Simulation summary

According to PBEsol on HSE06 geometries, Lu on Hf's site next to Sc on Hf's site in monoclinic HfO2 (space group P21/c) (charge -1, spin 1/2, about C1 symmetry, nucleus: Hf with 7 O at 2.03 to 2.27 Å, 3.87 Å from the atom with the most spin) (remark: this charge is never the stable one; the isotropic part lacks core polarization) has an isotropic hyperfine coupling constant of ¹⁷⁷Hf of -3.62 MHz and a dipolar ¹⁷⁷Hf hyperfine coupling constant T (A∥ = a_iso + 2T) of 0.00 MHz.